First-principles data

With HSE06, on the structure from r2SCAN, of the electrons alone, at long wavelengths, we obtain for Rb2Zn(N3)4 (space group Pca21) a HSE06-calculated refractive-index anisotropy Δn of 0.225 and a refractive index n (HSE06) of 1.606.